r2SCAN+rVV10 run on H-terminated Si(100)-(2×1) (one H per dimer atom), etch step (*Si)2(*SiH)SiH + F2(g) → (*Si)2SiHF + *SiHF (F2 breaking the Si-Si dimer bond; doped with As; As in place of a subsurface Si, two bonds from the site), 1.18 nm² cell (remark: a state is metallic, and so sensitive to the k-mesh; for very heavy doping, and the dopant's effect is uncertain by about 0.1 eV) finished: zero-point correction to the reaction energy (from the separated reactants to the product) = 0.09 eV
r2SCAN+rVV10 run on β-Si3N4(0001) functionalized with 6.0 NH2 and 6.0 NH per square nanometer, reaction N-Si(NCO)3* + NH3 → N-Si(NCO)2(NH2)* + HNCO (co-reactant's ligand exchange; following N-H* + Si(NCO)4 → N-Si(NCO)3* + HNCO; the grafted Si is bonded to one NH of the surface), 1.50 nm² cell (remark: other bonds change too) finished: zero-point correction to the reaction energy (from the separated reactants to the separated products) = -0.01 eV